First-principles data

At the RPBE//r²SCAN+rVV10 level, the etch step (*O)3SiF + HF(g) + H2O(g) → (*O)2SiF2 + *OH + H2O(g) (HF breaking the Si-O back bond, with H2O as the proton's relay; biaxially strained by -4%) on α-cristobalite SiO2(101) with 4.9 single silanols per nm² (1.50 nm² cell) (remark: r2SCAN+rVV10 missed its lab check on barriers; a better way to the gas may need less) shows an overall barrier (largest rise from any state to a later one, desorption included) of 1.82 eV.
At the PBEsol on HSE06 geometries level, S on O's site next to Ti on Hf's site in monoclinic HfO2 in P21/c (charge -1, spin 1/2, on the O site with 3 Hf at a mean 2.08 Å, about C1 symmetry, nucleus: Hf with 6 O at 2.04 to 2.29 Å and 1 S at 2.49 Å, 3.95 Å from the atom with the most spin) shows a net spin on the atom (in its Voronoi cell) of 0.013 electrons.